{"formula": "CdTe", "xc": "LDA", "hole effective mass mh* harmonically averaged over directions [m_0]": 0.110, "expt.": "hole mass 0.63 m_e (zincblende, 300 K)"}
{"formula": "HgZn₅Te₆", "sg": "Pm, #6", "xc": "LDA", "hole effective mass mh* harmonically averaged over directions [m_0]": 0.157}
{"formula": "AlB₅N₃P₃", "sg": "Cm, #8", "case": "(001)-plane biaxial strain: -1.6%", "xc": "r²SCAN", "remark": "doubtful", "hole effective mass mh* harmonically averaged over directions [m_0]": 0.401}
{"formula": "HfSn₃S₈", "sg": "R-3m, #166", "xc": "PBE", "hole effective mass mh* harmonically averaged over directions [m_0]": 1.042}
{"formula": "LiBiTi₂O₆", "sg": "R3, #146", "xc": "PBEsol", "hole effective mass mh* harmonically averaged over directions [m_0]": 1.952}
{"formula": "Ba3B2N4", "sg": "P212121", "case": "+1.6% biaxial strain in the (001) plane", "xc": "PBEsol", "remark": "doubtful", "hole effective mass mh* harmonically averaged over directions [m_0]": 4.549, "strain energy Es [meV/atom]": 2.618}
{"formula": "Sc2TaNbO8", "sg": "P2", "case": "+2.4% uniaxial strain along [100]", "xc": "PBEsol", "remark": "doubtful", "hole effective mass mh* harmonically averaged over directions [m_0]": 2.442}
{"formula": "ordered AgAl₀.₅In₀.₅Te₂", "sg": "I-4, #82", "xc": "AM05", "hole effective mass mh* harmonically averaged over directions [m_0]": 0.198}
{"formula": "LiLaW₂O₈", "sg": "I-4, #82", "xc": "mBJ", "remark": "doubtful", "hole effective mass mh* harmonically averaged over directions [m_0]": 4.088}
{"formula": "AlGa3O6", "sg": "R3", "case": "-1.5% biaxial strain in the (0001) plane", "xc": "PBE", "hole effective mass mh* harmonically averaged over directions [m_0]": 1.400, "strain energy Es [meV/atom]": 6.761, "average in-plane normal stress (+ tensile, − compressive) [GPa]": -7.207}
{"formula": "ordered GeS₀.₂₅Se₀.₇₅", "sg": "Pm, #6", "case": "+3.6% (001) biaxial strain, out-of-plane dimension fixed", "xc": "rev-vdW-DF2", "hole effective mass mh* harmonically averaged over directions [m_0]": 0.635, "strain energy Es [meV/atom]": 15.75, "average in-plane normal stress (+ tensile, − compressive) [GPa]": 2.854}
{"formula": "ordered In₀.₇₅Ga₀.₂₅Se₀.₇₅S₀.₂₅", "case": "2D sheet, -1.5% in-plane biaxial strain", "xc": "PBEsol", "hole effective mass mh* harmonically averaged over directions [m_0]": 0.290, "strain energy Es [meV/atom]": 3.676, "average in-plane stress (tensile positive) [N/m]": -1.236}
{"formula": "SnO₂", "sg": "Pbcn, #60", "case": "with the lattice vectors of TiO₂", "xc": "PBEsol", "hole effective mass mh* harmonically averaged over directions [m_0]": 1.953}
{"formula": "Bi2ScAlO6", "sg": "P4/mmm", "xc": "PBE", "remark": "doubtful", "hole effective mass mh* harmonically averaged over directions [m_0]": 1.553}
{"formula": "Cd3HgS3Se", "sg": "Pm", "case": "+3% uniaxial strain along [001], other dimensions held", "xc": "PBEsol", "remark": "doubtful: the gap is so narrow that the bands may be inverted", "hole effective mass mh* harmonically averaged over directions [m_0]": 0.117}
{"formula": "LiC", "sg": "Immm, #71", "case": "+2% (001) biaxial strain, out-of-plane dimension fixed", "xc": "PBE", "hole effective mass mh* harmonically averaged over directions [m_0]": 1.909, "strain energy Es [meV/atom]": 3.589, "average in-plane normal stress (+ tensile, − compressive) [GPa]": 2.352}
{"formula": "SnSi3S8", "sg": "C2", "xc": "PBE", "remark": "doubtful", "hole effective mass mh* harmonically averaged over directions [m_0]": 1.899}
{"formula": "beta-Si3N4", "sg": "P63/m", "xc": "PBE+D3(BJ)", "hole effective mass mh* harmonically averaged over directions [m_0]": 0.982}
{"formula": "ordered Zr₀.₇₅Ti₀.₂₅O₂", "sg": "Amm2, #38", "case": "ε_[100] = -1%, uniaxial", "xc": "optB88-vdW", "remark": "doubtful", "hole effective mass mh* harmonically averaged over directions [m_0]": 1.788}
{"formula": "TlPbI₃", "sg": "Pm-3m, #221", "xc": "PBE", "hole effective mass mh* harmonically averaged over directions [m_0]": 0.135, "G_VRH [GPa]": 5.36, "Hill-averaged Young's modulus [GPa]": 14.41, "stiffness matrix element C11 [GPa]": 37.56, "stiffness matrix element C12 [GPa]": 4.36}
{"formula": "AlBN₂", "sg": "Pmma, #51", "xc": "rev-vdW-DF2", "remark": "doubtful", "hole effective mass mh* harmonically averaged over directions [m_0]": 1.842}
{"formula": "Y₃Sc₂InN₆", "sg": "P2/m, #10", "xc": "PBE", "hole effective mass mh* harmonically averaged over directions [m_0]": 0.479}
{"formula": "orthorhombic MgSiN2", "sg": "Pna21", "case": "+2% biaxial strain in the (010) plane, other dimensions held", "xc": "r²SCAN", "hole effective mass mh* harmonically averaged over directions [m_0]": 1.438, "strain energy Es [meV/atom]": 10.62, "average in-plane normal stress (+ tensile, − compressive) [GPa]": 7.760}
{"formula": "AgCuCl₂", "sg": "P4/mmm, #123", "xc": "AM05", "remark": "doubtful", "hole effective mass mh* harmonically averaged over directions [m_0]": 1.037}